Simulation summary

[rMS-RPBEl] NbRu4Al3 in Cmmm, +0.8% biaxial strain in the (100) plane: density of states within about 0.2 eV of the Fermi level = 0.447 states/eV per atom
[PBEsol] BaAgCl6 in R-3m: density of states within about 0.2 eV of the Fermi level = 0.331 states/eV per atom